DFT results

When CrCo8 in I4/mmm is calculated with optB88-vdW (remark: doubtful), the magnetic moment is 0.9 μB/atom. We ran PBEsol+SOC on VAg2CdS4 in I-4 and found that its density of states within about 0.2 eV of the Fermi level is 0.366 states/eV per atom, its largest spin moment on one atom is 1.009 μB and its largest orbital moment on one atom, in size is 0.022 μB. When WMoSc2Mg2O8 in C2/m (at 15 GPa) is calculated with r2SCAN+D3(BJ)-ATM (remark: not the ground state), the magnetic moment is 0.0 μB/atom. We ran optPBE-vdW on BiScLuTe in P1 and found that its volume is 28 Å³/atom. We ran LDA on MgAgCu2 in P4/mmm and found that its computed band gap is 0.0 eV. When bismuth selenoiodide in Cmc2_1 is calculated with HSE06+D3(BJ), the computed band gap is 2.1 eV. In the lab, BiSeI (Pnma) shows an optical gap of 1.28 eV (optical absorption). We ran SevenNet-l3i5 (machine-learned potential) on ScAlN2 in Pmmn (+1.5% uniaxial strain along [100]) and found that its volume is 10 Å³/atom. We ran MS-PBEl on In7Zn2 in P-31m and found that its formation energy is 0.1 eV/atom.